DFT results

| Crystal | Space group | Functional | Computed direct band gap [eV] |
|---|---|---|---|
| rhombohedral Pb₇Se₅Te₂ | R3m | HSE | 1.666 |
| rhombohedral Mg₂Sn₂S₃Se | R-3m | HSE | 0.989 |